First-principles data

r2SCAN gives YOsH6 [No. 166] a computed energy band gap of 0.0 eV.

GW (G0W0 from r²SCAN) predicts that Ti2Pt2GeSi [No. 160] (-0.75% strain applied along the [0001] axis) has a computed energy band gap of 1.3 eV.

revTPSS predicts that HfTaGaC [No. 164] has a computed energy band gap of 0.0 eV.

HSE06 predicts that SnGe4 [No. 160] has a computed energy band gap of 0.0 eV.

DD-r²SCANH gives YAuSSe [No. 35] a computed energy band gap of 1.2 eV.

HSE06@PBE gives PbAs2O6 [No. 162] a computed energy band gap of 3.4 eV.

DD-r²SCANH gives BaAuO4 [P-1] (on the lattice of BaCuO4) a computed energy band gap of 2.5 eV.

r²SCANh predicts that InAl2NAs2 [No. 156] (remark: doubtful: the k-mesh, or the interpolation on it, may be too coarse) has a computed energy band gap of 0.2 eV.

r2SCAN gives CoNi2 [I4/mmm] (-0.5% biaxial strain in the (001) plane) a computed energy band gap of 0.0 eV.

SCAN gives Cu2SnTe3 [No. 44] (pressurized to 6 GPa) a computed energy band gap of 0.0 eV.

vdW-DF3-opt1 predicts that Sr4Zn [No. 87] has a computed energy band gap of 0.0 eV.

HSE12 gives MoSTe [No. 216] a computed energy band gap of 0.0 eV.

HSE12+SOC gives Al4ZnGa [No. 123] (fixed Mg4ZnGa cell) a computed energy band gap of 0.0 eV.

DSH predicts that chalcopyrite CuGaS2 [I-42d] has a computed energy band gap of 2.8 eV. As measured, it has a band gap of 2.44 eV (chalcopyrite).

LDA predicts that GeSiO4 [Cmmm] has a computed energy band gap of 3.4 eV.

LDA+U predicts that Gd3CuO6 [No. 2] has a computed energy band gap of 0.5 eV.

r2SCAN predicts that InAlN2 [No. 26] has a computed energy band gap of 1.8 eV. As measured, Al0.5In0.5N (alloy, wurtzite, P63mc) has an optical gap of 2.56 eV (film, sputtered on sapphire, degenerate n-type 10^20-10^21 cm-3, Burstein-Moss shifted).

HSE06 gives In2S [No. 63] (biaxially strained by -4.5% in the (001) plane) a computed energy band gap of 0.0 eV.

HSE06 predicts that Mg4Te3Se [No. 215] has a computed energy band gap of 3.0 eV.

HSE06 gives CoPdGe4 [No. 166] a computed energy band gap of 0.0 eV.

HSE06 gives LiPdAu6 [I4/mmm] a computed energy band gap of 0.0 eV.

LDA predicts that CsLi2As [No. 59] (fixed CsLi2Sb cell) has a computed energy band gap of 0.5 eV.

DD-r²SCANH predicts that HgZnSTe [No. 24] (+1.5% [001] uniaxial strain, lateral dimensions fixed) has a computed energy band gap of 1.2 eV.

rSCAN predicts that LuTaN2O [No. 26] has a computed energy band gap of 1.9 eV.

HSE06 predicts that IrRh2Al3 [No. 123] has a computed energy band gap of 0.0 eV.

HISS predicts that 1T-PtS2 (biaxially strained by -1.5% in the (10-10) plane) has a computed energy band gap of 1.6 eV. In the lab, unstrained PtS2 (P-3m1) shows a band gap of 0.95 eV.

PBEsol predicts that Pt2RhZn [Pmm2] has a computed energy band gap of 0.0 eV.

HSE06 predicts that rock-salt CaSe [No. 225] (+1% strain applied along the [111] axis) has a computed energy band gap of 3.0 eV. When unstrained CaSe (NaCl structure, Fm-3m) is measured, the band gap is 3.85 eV (2 K, indirect, X-Gamma).

PBEsol predicts that V3Si2 [P4/mbm] has a computed energy band gap of 0.0 eV.

vdW-DF2 predicts that Al3NPAs [No. 156] (+1% strain applied along the [1-100] axis) has a computed energy band gap of 0.0 eV.

HISS gives La2Rh6BC [No. 225] a computed energy band gap of 0.0 eV.

HSE06 predicts that CuAlHf2O6 [R3] (at 8 GPa) has a computed energy band gap of 3.5 eV.